Computed values

| Compound | Space group | System | Functional | Result |
|---|---|---|---|---|
| Hf-Ni-Ru-Zn compound HfNiRuZn | Pmmm, orthorhombic | 99Ru Mössbauer spectrum | r²SCAN | isomer shift against Ru metal (Ru) -0.27 mm/s; quadrupole coupling (Ru) -0.73 mm/s; field gradient Vzz (Ru) -9.47 ×10²¹ V/m²; field gradient's asymmetry (Ru) 0.40 |
| Na3SnSiO4(BO3) | P2_1/m, monoclinic | - | r²SCAN | volume 12.2 Å³ per atom |
| BaAu2GeS4 | I222, orthorhombic | - | r2SCAN+rVV10 | elastic constant (C44) 5.4 GPa; elastic constant (C55) 13.5 GPa; elastic constant (C66) 17.2 GPa |
| RbLiTeO4 | I-4 | - | r²SCAN | electrons per atom (filled shells, Rb 4p) 6.0; band centre from the valence band top (filled shells, Rb 4p) -7.70 eV; electrons per atom (filled shells, Te 5s) 0.6; band centre from the valence band top (filled shells, Te 5s) -7.53 eV; electrons per atom (filled shells, Te 5p) 1.4; band centre from the valence band top (filled shells, Te 5p) -3.53 eV |